Ge:Bi (Fd-3m, [Bi] = 8.1×10²⁰ cm⁻³, 1.85% of Ge sites) (neutral dopants in a periodic supercell, undoped r2SCAN lattice parameters, without SOC, CBM taken at L) was studied in r²SCAN (remark: the same calculation in HSE06 missed its lab check), where its Burstein–Moss shift ΔEBM (undoped host, rigid bands, same electron concentration) equals 0.525 eV, its rigid-band electron optical effective mass of the undoped host at equal carrier density equals 0.176 m_0 and its unscreened plasma energy Ep for an equal density of conduction electrons in the frozen band structure of the undoped crystal equals 2.52 eV.
Within LAK on r2SCAN geometries, ZnO (space group P63mc) doped with 2.6×10²¹ cm⁻³ Y (6.25% of the Zn sublattice) (periodically repeated neutral dopants, lattice constants fixed at the undoped r2SCAN values, no SOC) (remark: the same calculation in HSE06 missed its lab check) is found to have a Burstein–Moss shift ΔEBM (undoped host, rigid bands, same electron concentration) of 1.965 eV, a rigid-band electron optical effective mass of the undoped host at equal carrier density of 0.579 m_0 and an unscreened plasma energy Ep for an equal density of conduction electrons in the frozen band structure of the undoped crystal of 2.51 eV.
Within LAK on r2SCAN geometries, bulk InP (F-43m) in which Mg substitutes for 6.25% of the In (N_Mg = 1.2×10²¹ cm⁻³) (ordered doping with neutral centers, lattice parameters constrained to undoped r2SCAN+rVV10 values, excluding spin-orbit coupling) (remark: the same calculation in HSE06 missed its lab check) is found to have a ΔEBM (pristine host, rigid-band model, equal hole density) of 0.461 eV, an optical effective mass m*_opt (undoped host, rigid bands, same hole concentration) of 0.575 m_0 and an unscreened Drude plasma frequency of the pure host with equivalent rigid-band hole doping of 1.71 eV.
Si-doped InP (F-43m, 3.1×10²⁰ cm⁻³, 1.56% of P sites substituted) (ordered doping with neutral centers, lattice parameters constrained to undoped r2SCAN+rVV10 values, excluding spin-orbit coupling) was studied in TASK on r2SCAN geometries (remark: the same calculation in HSE06 missed its lab check), where its ΔEBM (pristine host, rigid-band model, equal hole density) equals 0.213 eV, its optical effective mass m*_opt (undoped host, rigid bands, same hole concentration) equals 0.487 m_0 and its unscreened Drude plasma frequency of the pure host with equivalent rigid-band hole doping equals 0.932 eV.
Within HSE06 on r2SCAN geometries, S-doped GaAs (F-43m, 6.9×10²⁰ cm⁻³, 3.12% of As sites substituted) (periodically repeated neutral dopants, lattice constants fixed at the undoped r2SCAN values, no SOC) (remark: this method missed its lab check; the sampled k-points may miss some valleys) is found to have an increase in the optical gap ΔEg,opt (undoped host, equal electron density in jellium) of 0.771 eV, an optical effective mass of the undoped host with the same number of electrons added in a jellium background of 0.194 m_0 and an unscreened ħω_p (undoped host, same electron count, jellium background) of 2.21 eV.
Within LAK on r2SCAN geometries, GaN (P63mc) with Sn on 2.78% of the Ga sites (1.2×10²¹ cm⁻³) (periodic array of neutral dopants, at the undoped r2SCAN lattice, no spin-orbit coupling) (remark: the same calculation in HSE06 missed its lab check) is found to have a Burstein–Moss shift ΔEBM (undoped host, rigid bands, same electron concentration) of 1.488 eV, a rigid-band electron optical effective mass of the undoped host at equal carrier density of 0.460 m_0 and an unscreened plasma energy Ep for an equal density of conduction electrons in the frozen band structure of the undoped crystal of 1.91 eV.
Within HSE06 on r2SCAN geometries, ZnO (space group P63mc) doped with 2.6×10²¹ cm⁻³ Al (6.25% of the Zn sublattice) (periodically repeated neutral dopants, lattice constants fixed at the undoped r2SCAN values, no SOC) (remark: this method missed its lab check) is found to have a Burstein–Moss shift ΔEBM (undoped host, rigid bands, same electron concentration) of 1.999 eV, a rigid-band electron optical effective mass of the undoped host at equal carrier density of 0.550 m_0 and an unscreened plasma energy Ep for an equal density of conduction electrons in the frozen band structure of the undoped crystal of 2.57 eV.
Within TASK on r2SCAN geometries, InGaZnO₄:Si (R3m) at a doping concentration of 7.7×10²⁰ cm⁻³ (6.25% of In replaced) (crystalline, Ga and Zn in distinct layers, ordered neutral dopants, lattice constants fixed at pristine r2SCAN values, SOC neglected) (remark: the same calculation in HSE06 missed its lab check) is found to have a Burstein–Moss shift ΔEBM (undoped host, rigid bands, same electron concentration) of 0.922 eV, a rigid-band electron optical effective mass of the undoped host at equal carrier density of 0.402 m_0 and an unscreened plasma energy Ep for an equal density of conduction electrons in the frozen band structure of the undoped crystal of 1.62 eV.